First-principles data

PBEsol gives Cu₂Zn₂SiS₂Cl₂ (#119) (element: Si) (remark: with PBEsol standing in) a mean σ_iso(²⁹Si) of 338 ppm.
PBEsol gives Cu12Si3S8 (Fm-3m) (element: Si) a mean σ_iso(²⁹Si) of 484 ppm and a range of ²⁹Si NMR shieldings across sites of 290 ppm.